Calculations on BaMg16Zn15Te32 [F222] with HSEsol yield a calculated electronic band gap of 2.48 eV.

With r2SCAN meta-GGA, we obtain for Ba₈ZrTi₇O₂₄ [I4mm] a calculated electronic band gap of 2.25 eV.

Calculations on RbNaGe₂O₅ [P2₁/c] with HSE06 hybrid DFT yield a calculated electronic band gap of 4.92 eV.

Calculations on Sc₃AsS₃ [I4₁32] with HSE06 hybrid DFT yield a calculated electronic band gap of 0.81 eV.

Calculations on Tm₆AgTe₂ [P6̄2m] with r2SCAN meta-GGA (remark: 4f levels left out) yield a calculated electronic band gap of 0.00 eV.

With HSE06 hybrid DFT, we obtain for NiMo₂O₇ [P1̄] a calculated electronic band gap of 3.63 eV.

With r2SCAN+rVV10, we obtain for BaSnF₄ [P4/nmm] a calculated electronic band gap of 3.81 eV.

Calculations on Y₂HfO₅ [C2/c] with HSE06 hybrid DFT yield a calculated electronic band gap of 6.25 eV.